Computed values

Q: What does HISS give for Si replacing C near the interface between nitrided SiO2 and the 4H-SiC(11-20) substrate (in 4H-SiC, 3.8 Å from interface 2, site coordinated by 4 Si) (remark: one site in one model; the same calculation in HSE06 missed its lab check)?
A: The ε(+2/+1) − E_VBM, 4H-SiC is 0.15 eV and the ε(+1/0) − E_VBM, 4H-SiC is 0.65 eV.